{"compound": "ordered GeSe0.125S0.375Te0.5", "system": "sheet", "method": "PET-MAD-S 1.6 (machine-learned potential)", "remark": "doubtful: it relaxed to a cell whose proportions differ from the given one's by over 8%", "energy of mixing from Ge2SeTe and Ge2STe as such sheets [meV/atom]": -0.230}